{"formula": "CH3 adsorbed on Ru(0001) precovered with 1.9 (Cp) per nm²", "case": "1.59 nm² cell", "xc": "r²SCAN+rVV10//rev-vdW-DF2", "remark": "the same calculation in rev-vdW-DF2 missed its lab check on clean surfaces; the clean surface's cell may differ in width", "ΔΔE_ads vs. clean surface (positive = weaker binding) [eV]": 0.17}
{"formula": "H on ethylbenzene-precovered Mo(321) (1.2 molecules nm⁻²)", "case": "1.67 nm² cell, PhEt: ethylbenzene", "xc": "rev-vdW-DF2", "remark": "this method missed its lab check on clean surfaces; the clean surface's cell may differ in width", "ΔΔE_ads vs. clean surface (positive = weaker binding) [eV]": -0.02}
{"formula": "CH₃ on Rh(111) at an initial Cp coverage of 1.9 nm⁻²", "case": "simulation cell of 1.57 nm² in the surface plane", "xc": "r²SCAN+rVV10//rev-vdW-DF2", "remark": "the same calculation in rev-vdW-DF2 missed its lab check on clean surfaces; the slab's lower magnetic state isn't used; the clean surface's cell may differ in width", "ΔΔE_ads vs. clean surface (positive = weaker binding) [eV]": 0.20}